Simulation summary

PET-MAD-S 1.6 (machine-learned potential) predicts that BaCd10La (No. 47) has a lowest zone-centre optic mode frequency (negative when imaginary) of 31.70 1/cm. MACE-MPA-0 (machine-learned potential) gives C5Pb6 (No. 12) a lowest zone-centre optic mode frequency (negative when imaginary) of 43.51 1/cm. PET-OMAD-S (machine-learned potential) gives CaCdO2 (P4/mmm) (+1.2% biaxial strain in the (001) plane) a lowest zone-centre optic mode frequency (negative when imaginary) of 126.7 1/cm. MACE-MPA-0 (machine-learned potential) gives Hf2LuNbO8 (No. 35) a lowest zone-centre optic mode frequency (negative when imaginary) of 52.92 1/cm. MEAM (force field) gives CoCrFeNi (No. 25) a lowest zone-centre optic mode frequency (negative when imaginary) of 84.43 1/cm. PET-OMAD-S (machine-learned potential) predicts that TaNbN2 (P-6) has a lowest zone-centre optic mode frequency (negative when imaginary) of 158.3 1/cm. GFN1-xTB (tight binding) gives Mo2S7SeW2 (No. 6) a lowest zone-centre optic mode frequency (negative when imaginary) of 24.70 1/cm. MACE-MPA-0 (machine-learned potential) predicts that N3TaV2 (No. 187) has a lowest zone-centre optic mode frequency (negative when imaginary) of 100.7 1/cm. SevenNet-0 (machine-learned potential) gives delafossite CuO2Y (No. 166) (+0.5% uniaxial strain along [0001]) a lowest zone-centre optic mode frequency (negative when imaginary) of 118.5 1/cm. PET-OMat-S+D3(BJ) (machine-learned potential) predicts that F3In (No. 164) (at 12 GPa) has a lowest zone-centre optic mode frequency (negative when imaginary) of 135.7 1/cm. MACE-MPA-0 (machine-learned potential) predicts that Ba2SiMnS6 (P-3m1) has a lowest zone-centre optic mode frequency (negative when imaginary) of 38.49 1/cm. GGA-PBE predicts that AlNi3 (No. 225) (on the lattice of Ni3Sn) has a lowest zone-centre optic mode frequency (negative when imaginary) of 113.1 1/cm. PET-MAD-S 1.6 (machine-learned potential) predicts that Sr2PH (P4/mmm) has a lowest zone-centre optic mode frequency (negative when imaginary) of -37.78 1/cm. PET-OMAD-S (machine-learned potential) predicts that PdTe2 (No. 164) has a lowest zone-centre optic mode frequency (negative when imaginary) of 70.64 1/cm. GGA-PBE predicts that Mg3ZnO4 (Imm2) (+1% uniaxial strain along [100]) has a lowest zone-centre optic mode frequency (negative when imaginary) of 168.7 1/cm, a mean electronic dielectric constant ε∞ of 3.351 and a n∞ (orientational average) of 1.831. GFN1-xTB (tight binding) gives willemite-II Si3N4 (I-43d) (+1% uniaxial strain along [111]) a lowest zone-centre optic mode frequency (negative when imaginary) of 234.5 1/cm. MACE-MPA-0 (machine-learned potential) gives Pt3PdSi4 (Pm) a lowest zone-centre optic mode frequency (negative when imaginary) of 33.96 1/cm. GGA-PBE predicts that O6Pb2SnTi (No. 38) has a lowest zone-centre optic mode frequency (negative when imaginary) of 35.07 1/cm and a mean electronic dielectric constant ε∞ of 6.256. optB88-vdW gives S2Ti (No. 164) (+2.4% uniaxial strain along [1-100]) a lowest zone-centre optic mode frequency (negative when imaginary) of 118.0 1/cm. MACE-MPA-0 (machine-learned potential) gives AuBiPd3Sn (No. 156) a lowest zone-centre optic mode frequency (negative when imaginary) of 40.41 1/cm. r²SCAN predicts that GaIn3P3Sb (No. 160) (-0.5% biaxial strain in the (0001) plane) has a lowest zone-centre optic mode frequency (negative when imaginary) of 58.60 1/cm. PBE+D3 predicts that CdN2Si (No. 160) (at 16 GPa) has a lowest zone-centre optic mode frequency (negative when imaginary) of 88.75 1/cm. vdW-DF-cx predicts that beta-tin Si (I41/amd) has a lowest zone-centre optic mode frequency (negative when imaginary) of 136.7 1/cm. GGA-PBEsol predicts that AlBa2O6Os (No. 225) (remark: not the ground state) has a lowest zone-centre optic mode frequency (negative when imaginary) of 136.0 1/cm. GGA-PBEsol predicts that In4P3Sb (Cm) has a lowest zone-centre optic mode frequency (negative when imaginary) of 37.59 1/cm. SevenNet-0 (machine-learned potential) gives L10 FeNi (+0.8% uniaxial strain along [001]) a lowest zone-centre optic mode frequency (negative when imaginary) of 169.9 1/cm. rigid-ion Morse (force field) gives CaO2Sr (No. 62) a lowest zone-centre optic mode frequency (negative when imaginary) of 36.47 1/cm. PET-OMat-S (machine-learned potential) gives AuI2Li (No. 160) a lowest zone-centre optic mode frequency (negative when imaginary) of 17.39 1/cm. GGA-PBE predicts that O2Ti (No. 227) (-0.8% uniaxial strain along [001]) has a lowest zone-centre optic mode frequency (negative when imaginary) of 24.40 1/cm, a mean electronic dielectric constant ε∞ of 3.224, a n∞ (orientational average) of 1.795 and a signed birefringence (nε − nω) of -0.011. As measured, unstrained O2Ti (phase not stated) has a refractive index of 2.71 (average index). As measured, unstrained O2Ti (rutile, P42/mnm) has an electronic permittivity of 7.37 (weighted mean over directions) and a size of the birefringence of 0.287 (mean value). GGA-PBEsol predicts that a sheet of BiSbSe3 (+0.75% biaxial strain in its plane) has a lowest zone-centre optic mode frequency (negative when imaginary) of 44.78 1/cm. MEAM (force field) predicts that hcp Mg (P63/mmc) (-3.6% biaxial strain in the (11-20) plane, other dimensions held) has a lowest zone-centre optic mode frequency (negative when imaginary) of 146.6 1/cm. MACE-MPA-0 (machine-learned potential) gives FeO6Pb2Sn (No. 123) a lowest zone-centre optic mode frequency (negative when imaginary) of -115.8 1/cm.